Simulation summary

According to LDA, ordered CaMg0.5Cd0.5O2 in Cmmm (remark: doubtful: it includes the strain energy of another functional's geometry) has a mixing enthalpy with respect to Cmmm Mg3CdO4 and Cmmm Ca3CdO4 of 41.98 meV/atom.